Compound, System, Functional, Remark, ⁷⁵As nuclear quadrupole coupling constant [MHz]
cubic gallium monoarsenide, "Zn_Ga–Vac_As complex, charge +1, spin 1/2, about Cs symmetry, nucleus: As with 4 Ga at 2.45 to 2.46 Å, 6.19 Å from the atom with the most spin", DD-PBE0 on HSE06 geometries, "this charge is never the stable one; the sign means little, as η is near 1", -4.65